We ran HSE on Lu6In3PN2 (C2/m) and found that its calculated band gap is 0.00 eV.
We ran WC on LaRuC2 (Cmcm) (remark: doubtful: it includes the strain energy of another functional's geometry) and found that its formation energy is -0.22 eV/atom.
We ran GGA-PBEsol on K3Sc3Se2STe3 (Cm) (-0.8% uniaxial strain along [100]) and found that its volume is 27.5 Å³/atom.
We ran GGA-PBEsol on Ni4ZnCuAl2 (Cmmm) and found that its elastic Debye temperature is 481.6 K.
We ran PET-OMAD-S (machine-learned potential) on Sc4PS3 (Pm-3m) and found that its volume is 17.3 Å³/atom.
When Zr2PdAl3 (R-3m) (+3% uniaxial strain along [1-100]) is calculated with EAM (force field) (remark: doubtful: it relaxed to a cell whose proportions differ from the given one's by over 8%; without LO-TO splitting), the highest zone-center phonon is 381 cm-1.
We ran r²SCAN on SrCa2Ga4 (Immm) (+2.4% biaxial strain in the (001) plane) (remark: doubtful: the k-mesh, or the interpolation on it, may be too coarse; without LO-TO splitting) and found that its highest zone-center phonon is 207 cm-1.
When AgPdSn2 (P4/mmm) (on the lattice of AgInSn2) is calculated with SCAN+rVV10, the calculated band gap is 0.00 eV.